Pt3Se4Te2 (space group Cm), isolated sheet, 1-layer-thick film
functional: r²SCAN+D3(BJ)-ATM
energy of cleavage: 0.35 J/m^2

Mo2SSe2Te (space group Cm), sheet, 4 layers
functional: rVV10
energy of cleavage: 0.49 J/m^2

HfSn4SSe9 (space group Cm), sheet, 2 layers
functional: HSE06+D3
energy of cleavage: 0.23 J/m^2

In3GaSe2S2 (space group Pm), isolated sheet, 2 monolayers
functional: r²SCAN+D3(BJ)
energy of cleavage: 0.26 J/m^2